- monoclinic O4WZr (Pc): PET-OMat-S (machine-learned potential) (remark: without LO-TO splitting) highest-frequency Γ mode without LO–TO splitting 730 1/cm
- trigonal AlGa5N6 (P3m1), biaxially strained by -2.4% in the (10-10) plane: DFT (r2SCAN) (remark: without LO-TO splitting) highest-frequency Γ mode without LO–TO splitting 830 1/cm
- 1T-platinum diselenide (P-3m1), P = 2 GPa: DFT (LDA) (remark: without LO-TO splitting) highest-frequency Γ mode without LO–TO splitting 222 1/cm
- SrHg (Pm-3m): DFT (PBEsol) (remark: without LO-TO splitting) highest-frequency Γ mode without LO–TO splitting 90 1/cm
- cubic AlW3 (Pm-3n): DFT (r2SCAN) (remark: without LO-TO splitting) highest-frequency Γ mode without LO–TO splitting 356 1/cm
- Ru (ruthenium), biaxially strained by +0.5% in the (0001) plane: GFN1-xTB (tight binding) (remark: without LO-TO splitting) highest-frequency Γ mode without LO–TO splitting 201 1/cm
- AlCu (P4/mmm): DFT (PBE) (remark: without LO-TO splitting) highest-frequency Γ mode without LO–TO splitting 253 1/cm
- trigonal ordered ZnCl1.5Br0.5 (P3m1): PBE+D3(BJ) (remark: without LO-TO splitting) highest-frequency Γ mode without LO–TO splitting 267 1/cm